[HSE06 hybrid DFT] C (space group Fd-3m, cubic), Mg-vacancy complex, charge +1, spin 3/2, about C2h symmetry, nucleus: C with 4 C at 1.53 to 1.54 Å, 2.41 Å from the atom with the most spin, mean of 4 alike (remark: a state with opposed spins is lower; the ground state is unsure): smallest-magnitude principal value of the ¹³C hyperfine tensor = 6.75 MHz, principal ¹³C hyperfine coupling constant of intermediate magnitude = 6.81 MHz, A(¹³C) principal value (largest in magnitude) = 12.1 MHz, part of the ¹³C hyperfine constant a_iso due to core-electron spin polarization = -1.60 MHz